crystal  case  functional  core-level Ir 4f7/2 binding energy (from the Fermi level, calibrated to one measured line) [eV]  core-level Ir 4f7/2 binding-energy shift (relative to the substrate's own line) [eV]
bare Ir(111)  surface Ir atom (bonded to 9 Ir, and to O of the adsorbate; level with the adsorbate-free surface's top heavy atom) beside intact adsorbed SO2, coverage 0.98 per nm²  PBEsol ΔSCF on r²SCAN+rVV10 geometries  60.66  -0.15